1. NaLi₂LaBi₂ in P3̄m1: PBEsol elastic constant C33 63.04 GPa, elastic constant C44 32.15 GPa, Poisson's ratio (Hill average) 0.186, longitudinal speed of sound in a polycrystal 3.431 km/s, transverse speed of sound in a polycrystal 2.130 km/s, elastic Debye temperature 238.6 K
2. V₂TaIr in P4₂/mmc: PBEsol elastic constant C33 474.4 GPa, elastic constant C44 99.05 GPa, Poisson's ratio (Hill average) 0.289, longitudinal speed of sound in a polycrystal 5.572 km/s, transverse speed of sound in a polycrystal 3.035 km/s, elastic Debye temperature 412.9 K
3. Cd₂ScBiO₆ in R3: PBE0+SOC elastic constant C33 196.1 GPa, elastic constant C44 70.55 GPa, Poisson's ratio (Hill average) 0.305, longitudinal speed of sound in a polycrystal 5.804 km/s, transverse speed of sound in a polycrystal 3.074 km/s, elastic Debye temperature 436.8 K
4. TiSi4C5 in I-4: r²SCAN elastic constant C33 341.3 GPa, elastic constant C44 169.3 GPa, Poisson's ratio (Hill average) 0.241, longitudinal speed of sound in a polycrystal 10.75 km/s, transverse speed of sound in a polycrystal 6.282 km/s, elastic Debye temperature 936.2 K
5. Ti₆P in P3̄1m: PBEsol elastic constant C33 181.7 GPa, elastic constant C44 59.02 GPa, Poisson's ratio (Hill average) 0.286, longitudinal speed of sound in a polycrystal 6.467 km/s, transverse speed of sound in a polycrystal 3.538 km/s, elastic Debye temperature 455.6 K
6. ordered Ba₀.₅Ca₀.₅ZnSi in P3̄m1: PBEsol elastic constant C33 57.37 GPa, elastic constant C44 40.12 GPa, Poisson's ratio (Hill average) 0.211, longitudinal speed of sound in a polycrystal 4.873 km/s, transverse speed of sound in a polycrystal 2.950 km/s, elastic Debye temperature 341.8 K
7. Hf₂TaC₃ in P3̄m1: HSE06 elastic constant C33 564.7 GPa, elastic constant C44 235.9 GPa, Poisson's ratio (Hill average) 0.184, longitudinal speed of sound in a polycrystal 6.615 km/s, transverse speed of sound in a polycrystal 4.115 km/s, elastic Debye temperature 590.9 K
8. Sc₅RuAl₄ in P4/mmm: PBEsol elastic constant C33 103.2 GPa, elastic constant C44 87.85 GPa, Poisson's ratio (Hill average) 0.262, longitudinal speed of sound in a polycrystal 6.418 km/s, transverse speed of sound in a polycrystal 3.646 km/s, elastic Debye temperature 459.2 K
9. CsAgS in P4/nmm: PBEsol elastic constant C33 27.28 GPa, elastic constant C44 12.73 GPa, Poisson's ratio (Hill average) 0.265, longitudinal speed of sound in a polycrystal 2.708 km/s, transverse speed of sound in a polycrystal 1.530 km/s, elastic Debye temperature 169.9 K
10. Pt₃Cu₂ in R3̄m: PBEsol elastic constant C33 355.6 GPa, elastic constant C44 56.76 GPa, Poisson's ratio (Hill average) 0.342, longitudinal speed of sound in a polycrystal 4.542 km/s, transverse speed of sound in a polycrystal 2.226 km/s, elastic Debye temperature 310.8 K
11. CoGaF6 in R-3: PBEsol elastic constant C33 118.2 GPa, elastic constant C44 57.05 GPa, largest spin moment on one atom 3.090 μB, Poisson's ratio (Hill average) 0.089, longitudinal speed of sound in a polycrystal 4.540 km/s, transverse speed of sound in a polycrystal 3.050 km/s
12. CaRh2Zn2B in P4/mmm: HSE06 elastic constant C33 178.5 GPa, elastic constant C44 44.10 GPa, Poisson's ratio (Hill average) 0.255, longitudinal speed of sound in a polycrystal 5.601 km/s, transverse speed of sound in a polycrystal 3.212 km/s, elastic Debye temperature 422.7 K